Calculated properties

| crystal | symmetry | case | functional | remark | top zone-centre optical mode [1/cm] |
|---|---|---|---|---|---|
| CdPb$_3$S$_2$Se$_2$ | R3m, #160 | -1.5% uniaxial strain along [11-20] | DFT (PBEsol) | without LO-TO splitting | 231 |
| HfSn$_2$GeN$_4$ | Cm, #8 | +3% uniaxial strain along [010], other dimensions held | DFT (r2SCAN) | without LO-TO splitting | 757 |
| KNa2P | Pmmn | - | PET-OMAD-S (machine-learned potential) | without LO-TO splitting | 230 |
| MnMgSe$_2$ | Cm, #8 | - | DFT (r2SCAN) | not the ground state; without LO-TO splitting | 294 |